DFT results

Q: What does r2SCAN meta-GGA give for the (100) surface plane of cubic ZnSc2O4 (Fd-3m)?
A: The VBM depth below vacuum is 5.7 eV.

Task: estimate the r2SCAN meta-GGA result for the (10-14) surface of RbLaS2 (R-3m).
Answer: VBM depth below vacuum 4.8 eV

Q: What does r2SCAN meta-GGA give for the (001) surface of K4RuO5 (C2)?
A: The VBM depth below vacuum is 1.9 eV.

Task: estimate the r2SCAN meta-GGA result for the (100) surface plane of monoclinic RaY2F8 (C2/m).
Answer: VBM depth below vacuum 8.8 eV

Task: estimate the r2SCAN+rVV10 result for the (100) surface plane of orthorhombic Na2SiS3 (Cmc2_1).
Answer: VBM depth below vacuum 5.1 eV

Q: What does r2SCAN meta-GGA give for the (0001) surface of ilmenite NaBiO3 (R-3)?
A: The VBM depth below vacuum is 6.0 eV.